Calculated properties

[r2SCAN] monoclinic Ba2Mg2Ga(010) surface [#15], film 11.1 angstroms in thickness: work function = 3.0 eV